Computed values

Q: What does MACE-MPA-0 (machine-learned potential) give for Ge5C (I-4m2, No. 119)?
A: The cell volume per atom is 18.8 Å³/atom.

Q: What does PBE give for PtCo3Ge4 (Pm, No. 6)?
A: The cell volume per atom is 14.3 Å³/atom.

Q: What does AM05 give for BaSrO2 (P4/mmm)?
A: The cell volume per atom is 19.2 Å³/atom.

Task: estimate the PBE result for SnGe2Si (Cm) (+1.5% uniaxial strain along [100]).
Answer: cell volume per atom 26.1 Å³/atom